First-principles data

PBEsol predicts that ordered Zr0.5Ti0.25Hf0.25O2 in C222, orthorhombic has a formation energy of -3.4 eV per atom. rev-vdW-DF2 predicts that SnHfS4 in C2/c, monoclinic has a formation energy of -1.1 eV per atom. HSE06 gives ScPt2Zn in P4/mmm a formation energy of -1.1 eV per atom. r²SCAN predicts that GaAg2BaS4 in I-42m, tetragonal has a formation energy of -1.0 eV per atom. PBEsol predicts that Ga2BiLaO6 in R3, rhombohedral has a formation energy of -2.2 eV per atom. PET-MAD-S 1.6 (machine-learned potential) gives HfSc2Mg in P4/mmm, tetragonal a formation energy of 0.0 eV per atom. rev-vdW-DF2 gives TaLu2KO6 in C2/m, monoclinic (remark: doubtful: it includes the strain energy of another functional's geometry) a formation energy of -3.3 eV per atom. PET-OMAD-S (machine-learned potential) predicts that Sc2Al in I4/mmm has a formation energy of -0.3 eV per atom. MS-B86bl predicts that InBiSb2S6 in Imm2, orthorhombic (remark: doubtful: it includes the strain energy of another functional's geometry) has a formation energy of 0.1 eV per atom. SevenNet-0 (machine-learned potential) gives K2SbO3F in I4mm a formation energy of -1.9 eV per atom. r²SCAN+D4 gives K3Cs3Br2ClI3 in Cm, monoclinic (remark: doubtful: it includes the strain energy of another functional's geometry) a formation energy of -2.0 eV per atom. AM05 predicts that Ga4ZnSr in P6/mmm, hexagonal has a formation energy of -0.3 eV per atom. SevenNet-l3i5 (machine-learned potential) predicts that Ag2Ni3Y in P6/mmm, hexagonal has a formation energy of -0.1 eV per atom. r²SCAN predicts that MgAu2ZnIn in P3m1 has a formation energy of -0.4 eV per atom. HSE06+D3(BJ) gives Sn2STe3 in Cm a formation energy of -0.1 eV per atom. MACE-MPA-0+D3(BJ) (machine-learned potential) gives GaScO3 in Pcca, orthorhombic a formation energy of -2.9 eV per atom. SevenNet-0 (machine-learned potential) predicts that CuRu4Nb3 in I4/mmm, tetragonal has a formation energy of -0.2 eV per atom. r²SCAN predicts that wulfenite (lead molybdate) in I41/a, tetragonal has a formation energy of -2.0 eV per atom. Measurements on it find a formation enthalpy of -1051.9 kJ/mol (wulfenite, 298.15 K). PBEsol predicts that FeCu2SiSe4 in Fmm2, orthorhombic has a formation energy of -0.2 eV per atom. r²SCAN predicts that RhLa2Se in R-3m, rhombohedral has a formation energy of -1.5 eV per atom. LDA predicts that ordered Cd0.75Zn0.25S0.75Se0.25 in P3m1, trigonal has a formation energy of -0.7 eV per atom. SCAN+rVV10 gives Al5NAs4 in Imm2 a formation energy of -0.6 eV per atom. HSE06 predicts that ZnCuYMg in F-43m, cubic has a formation energy of -0.3 eV per atom. HSE06 gives Ti2PtAl3 in R-3m a formation energy of -0.7 eV per atom. HSE06 gives NbRuMo2 in P4/mmm a formation energy of 0.0 eV per atom. r²SCAN-L gives Ti5Mg in P-6m2, hexagonal a formation energy of 0.1 eV per atom. vdW-DF-cx gives InPtRhHf in I-4m2, tetragonal (remark: doubtful: it includes the strain energy of another functional's geometry) a formation energy of -0.8 eV per atom. LDA predicts that Ga4SnSb2Se in I-42m has a formation energy of -0.2 eV per atom. HSE06 gives Mo2WZr in Fm-3m, cubic (remark: doubtful: it includes the strain energy of another functional's geometry) a formation energy of 0.0 eV per atom. BEEF-vdW gives Cd5S3Te2 in Imm2 a formation energy of -0.6 eV per atom. LDA gives La2SbAs in R-3m a formation energy of -1.4 eV per atom. LDA predicts that SnHfS3Te in P3m1, trigonal has a formation energy of -0.9 eV per atom.